DFT results

Within LDA, a two-dimensional crystal of ordered PtSe1.5Te0.5 in P2_1/m, No. 11 (number of layers: 3) is found to have a mean density of states in a window of roughly ±0.2 eV centred on E_F of 0.282 states/eV per atom. the (001) alpha-polonium surface (9.9 Å thick film) was studied in r2SCAN+SOC, where its mean density of states in a window of roughly ±0.2 eV centred on E_F equals 0.724 states/eV per atom. Within HISS, the (110) surface of MgSc3Ru2 intermetallic in P4/mmm, No. 123 (4.5 Å thick film) (remark: doubtful) is found to have a mean density of states in a window of roughly ±0.2 eV centred on E_F of 0.636 states/eV per atom. Within MS-PBEl, Hf8Al intermetallic in I4/mmm, No. 139 is found to have a mean density of states in a window of roughly ±0.2 eV centred on E_F of 0.952 states/eV per atom.